- N₅Nb₂ScZn [C2/m]: r2SCAN meta-GGA volume per atom 11.9 Å³/atom
- CoPdS₂ [C2]: r2SCAN meta-GGA volume per atom 18.1 Å³/atom